Simulation summary

Task: estimate the a mean-field microkinetic model on rev-vdW-DF2 (worse than guessing on published processes) result for thermal atomic layer deposition of Rh on Rh(111) from Rh(CH2CHCH2)3 and H2, with Rh(CH2CHCH2)3 dosed first (doses: 10 Pa for 2 s then 100 Pa for 10 s, with 5 s purges) (remark: this model missed its lab check; the model has no sink for the precursor's carbon, so any that stays limits growth; the precursor may go on decomposing, so the real window may end far lower; the film may be impure; the window has gaps).
Answer: ALD window lower temperature limit, 50–400 °C scan 50 °C